First-principles data

ordered Hf0.5Zr0.5O2 in Cmmm, No. 65, interstitial Ar atom (Ar_i); HSE06 (remark: this charge state isn't settled); nearest-neighbor Ar-O distance (charge state 0): 2.42 Å; nearest-neighbor Ar-O distance (charge state -2): 2.41 Å